regular As-As bond with added 2 H near the interface of Al2O3 on As-terminated In0.5Ga0.5As(001), 1.2 Å beneath the top (001) surface of In$_{0.5}$Ga$_{0.5}$As, As-terminated, in contact with Al$_2$O$_3$, interface 1 | HISS (remark: one site in one model; includes a wider rearrangement of the stack; the same calculation in HSE06 missed its lab check) | +2/0 CTL relative to the In$_{0.5}$Ga$_{0.5}$As VBM: 0.56 eV